Computed values

1. CeNi5 (space group P6/mmm), P = 12 GPa, starting space group Imm2: MACE-MPA-0 (machine-learned potential) enthalpy relative to the P6/mmm structure 0.000 meV/atom